First-principles data

crystal, space group, system, theory, remark, result
Ti6ZnSb2, P-62m, -, optB86b-vdW, -, density of states within about 0.2 eV of the Fermi energy 0.738 states/eV per atom
full-Heusler TiRu2Ge, -, -, HSE06, -, theoretical band gap 0.72 eV
NaFePb2O6, R3, -, PBEsol, -, net magnetic moment μ 0.15 μB/atom
PtPd6Ag, Fm-3m, -, HSE06, -, formation energy from the elements -0.04 eV atom⁻¹
Sn4Te3S2Se3, Cm, -, r²SCAN+D3(BJ), -, formation energy from the elements -0.33 eV atom⁻¹
HfZrMoIr, F-43m, -, BEEF-vdW, without LO-TO splitting, highest Γ-point phonon frequency 194 1/cm
Ti2CuC, P63/mmc, -, MS-B86bl, -, density of states within about 0.2 eV of the Fermi energy 0.907 states/eV per atom
AgInC4N4, P-43m, at p = 1.5 GPa, LDA, -, lowest zone-center optical phonon frequency (negative if imaginary) -49.39 1/cm; average high-frequency dielectric constant 2.486; long-wavelength refractive index n_∞ averaged over polarisation directions 1.577; birefringence (n_e − n_o) 0.000
A15 V3Sn, Pm-3n, -, PET-MAD-S 1.6 (machine-learned potential), -, lowest zone-center optical phonon frequency (negative if imaginary) 79.11 1/cm
Zr2ZnN, R-3m, -, mBEEF, -, formation energy from the elements -1.05 eV atom⁻¹
ordered GaSb0.75As0.25, Cm, -, r²SCAN+D3(BJ)-ATM, -, atomic volume 26.9 Å^3/atom
GaAs, -, +0.75% shear deformation between [110] and [001], LDA, -, energy relative to the unstrained structure 0.228 meV per atom; shearing stress 0.425 GPa